According to GGA-PBEsol, Cu2SnSiO6 (space group Pmm2) (+1.5% shear strain between [100] and [010]) (remark: not the ground state; doubtful: it relaxed to a cell whose proportions differ from the given one's by over 8%) has a maximum local spin moment of 0.608 μB, an E_strain of 0.208 meV/atom and a stress in shear of 0.370 GPa.

According to HSE, AgBiGa2Te2 (space group I-4m2) has a calculated band-gap energy of 0.00 eV.